Compound & Symmetry & Case & Functional & Remark & Result \\
\hline
rearranged form of bare C54-TiSi2(001), after adsorbing 5.1 N per nm² & - & removal of one surface atom as Ti(g), 1.57 nm² cell & RPBE//r2SCAN+rVV10 & not checked against measurements; a rebuilt layer, which a real surface needn't reach; an upper bound & removal energy at the easiest site found, with any ligands taken from the surface 6.97 eV \\
Ru2Al3 & I4/mmm & Ge migration by the vacancy mechanism, on Al's site, paired with a vacancy of Al & PBEsol on r2SCAN geometries & not checked against measurements; an upper bound; activation energies built on it missed their lab check & barrier to migration parallel to the (001) plane 0.92 eV; upper-bound activation energy for migration in three dimensions 3.42 eV; peak energy of the highest impurity–vacancy exchange step, measured from the most strongly bound impurity–vacancy pair 0.92 eV \\
SiO$_2$/Si(111) & - & O atom (bonded to 1 H at 0.96 Å and 1 Si at 1.61 Å with an angle of 115°; 3.1 Å from the defect's centre; 4.5 Å into the amorphous SiO2 from the interface) at a Si dangling bond (backed by two O and one Si) with added F (charge 0; 1.6 Å into the amorphous SiO2 from the interface) in a stack & DFT-HSE06 & one small model of the interface & ground-state intrinsic atomic orbital charge q$_{IAO}$ of O -0.85 e \\
gas-phase dissociation Ge(NH2)(dmamp) → Ge(dmamp) + NH2 & - & dmamp: 1-dimethylamino-2-methyl-2-propoxo & B2GP-PLYP-D3(BJ)//ωB97X-D3(BJ) & not checked against measurements & bond dissociation energy at 0 K 3.48 eV \\
p(2×2)-reconstructed clean Si(100) with buckled dimers & - & one impact of a neutral 50 eV Ne atom, normal incidence, aimed 0.1 Å from the topmost Si atom, impact parameters 0.10 Å to top-layer Si and 1.82 Å to Si lying 1.4 Å below the top, slab temperature 0 K, depth measured from the topmost host atom (negative above it) & r2SCAN molecular dynamics & the pseudopotentials make the closest collision's repulsion too low; one trajectory, not a mean & distance between the projectile and the closest atom at time 31.1 fs 2.98 Å; distance between the projectile and the closest atom at time 45.6 fs 3.49 Å \\
Zn2SnO4 (P4122) with Ge on 25% of the Sn sites (3.1×10²¹ cm⁻³) & - & periodic array of neutral dopants, at the undoped r2SCAN lattice, no spin-orbit coupling & TASK on r2SCAN geometries & the same calculation in HSE06 missed its lab check; other states lie between the host-like edges & calculated doping-induced band gap change between the host-like band edges -0.032 eV \\
wurtzite GaN co-doped with Be (25% of cation sites) and Zr (25% of cation sites) & - & no applied stress, one quasirandom Ga$_{24}$Be$_{12}$Zr$_{12}$N$_{48}$ supercell, lowest-energy route found for polarity inversion of 48 f.u., path unconstrained & r2SCAN+rVV10 & - & transition-state cell volume normalised by the number of cation sites 22.98 Å^3; c/a ratio at the transition state 1.559; calculated energy gap (at the transition state) 1.67 eV \\
amorphous InGaO_x (In/Ga = 2/1) & - & O atom (bonded to 2 In and 1 Ga; 2.76 Å from the defect) at interstitial H (charge -1; as a hydroxyl; nearest metals In at 2.5 Å, Ga at 2.7 Å, In at 2.8 Å, In at 2.8 Å and Ga at 2.9 Å) & LAK on r2SCAN geometries & such values missed their lab check; a learned potential made the glass; it may ionize in a larger cell; metals trap two of the electrons, and in HSE06 such forms are almost never as stable as charge +1; includes a lasting rearrangement of the glass & ¹⁷O quadrupolar coupling constant C_Q 3.67 MHz \\